## acac_ad + CH3CH2OH_ad → Hacac_ad + CH3CH2O_ad on the (111) surface of Cu, Hacac: acetylacetone (enol), acac: acetylacetonate
r2SCAN+rVV10//rev-vdW-DF2 results
remark: the same calculation in rev-vdW-DF2 missed its lab check; a lower minimum lies just before the saddle
activation barrier from the separately adsorbed reactants: 0.17 eV

## amorphous oxide with a metal composition of In:Ga:Zn = 3:2:1, In atom (bonded to 6 O; 2.81 Å from the defect) at interstitial H (charge -1; as a hydroxyl; nearest metals Ga at 2.6 Å, In at 2.7 Å, In at 2.8 Å, In at 3.0 Å and In at 3.4 Å)
r2SCAN results
remark: not checked against measurements; a learned potential made the glass; it may ionize in a larger cell; metals trap two of the electrons, and in HSE06 such forms are almost never as stable as charge +1; without the cell's charged background, about 0.2 eV higher per unit of positive charge; with the core hole its sign may differ
initial-state In 1s binding-energy shift (relative to its element's mean in the defect-free film): -0.32 eV
initial-state In 1s binding-energy shift (relative to the same atom without the defect): 0.07 eV

## cubic ZnS, N on the S site, net spin moment: 1 μB for charge 0, 0 μB for charge -1
HISS results
remark: one vibration describes it poorly; from an extrapolated curve; such values missed their lab check
Huang Rhys factor (charge 0, from the geometry of charge -1): 61

## CuAu-I ordered InGaAs2 (P-4m2), Zr on the Ga site, ordered alloy, lowest-energy configuration for each charge state
r2SCAN results
remark: not checked against measurements
lowest principal value of the elastic dipole (positive if it expands the crystal) (charge +1, Fermi level at the valence band top): 3.0 eV
middle principal value of the elastic dipole (positive if it expands the crystal) (charge +1, Fermi level at the valence band top): 7.2 eV
highest principal value of the elastic dipole (positive if it expands the crystal) (charge +1, Fermi level at the valence band top): 7.2 eV

## CHCC(ads) → CH(ads) + C2(ads) on ε-TaN(10-11) (N termination)
harmonic transition-state theory on optB88-vdW//rev-vdW-DF2 results
remark: the same calculation in rev-vdW-DF2 missed its lab check on barriers
log10 of the forward rate constant in s⁻¹ (200 °C): -1.9
log10 of the forward rate constant in s⁻¹ (300 °C): 0.5
log10 of the forward rate constant in s⁻¹ (400 °C): 2.2
log10 of the backward rate constant in s⁻¹ (300 °C, per site at unit coverages): -5.9

## carbon-doped AlAs (F-43m) with a dopant concentration of 6.8×10²⁰ atoms/cm³ (3.12% of the aluminum replaced), neutral dopants on a regular lattice, r2SCAN cell of the dopant-free crystal, SOC off
HSE06 on r2SCAN geometries results
remark: not checked against measurements
theoretical mean energy of the majority-spin impurity band in the gap (above the valence band edge): 1.26 eV
theoretical bottom of the majority-spin impurity band in the gap (above the valence band edge): 0.88 eV
theoretical top of the majority-spin impurity band in the gap (above the valence band edge): 1.37 eV
filling of the majority-spin impurity band in the gap: 100 %
share on C of the majority-spin impurity band in the gap: 23 %
share on C's neighbors of the majority-spin impurity band in the gap: 40 %

## amorphous In-Ga-Zn oxide (In:Ga:Zn = 1:4:1), O atom (bonded to 3 Ga; 2.69 Å from the defect) at an O vacancy holding one H (charge +1; as H on metal; the missing O was bonded to 1 In, 2 Ga and 1 Zn; nearest metals Ga at 1.8 Å, Zn at 2.1 Å, Ga at 2.3 Å, In at 2.4 Å and Ga at 3.5 Å)
r2SCAN results
remark: not checked against measurements; a learned potential made the glass; without the cell's charged background, about 0.2 eV higher per unit of positive charge; with the core hole its sign may differ
initial-state O 1s binding-energy shift (relative to its element's mean in the defect-free film): -0.22 eV
initial-state O 1s binding-energy shift (relative to the same atom without the defect): 0.18 eV

## amorphous InZnO_x (In/Zn = 5/1), O atom (bonded to 4 In; 3.84 Å from the defect) at an O vacancy with one H 4.1 Å away (charge +1; as H on metal; the missing O was bonded to 4 In; the metals nearest to the vacant site are In at 2.2 Å, In at 2.3 Å, In at 2.5 Å, In at 2.7 Å and Zn at 2.9 Å)
r2SCAN results
remark: such values missed their lab check; a learned potential made the glass
quadrupole coupling C_Q of ¹⁷O: 2.30 MHz
field-gradient asymmetry η: 0.55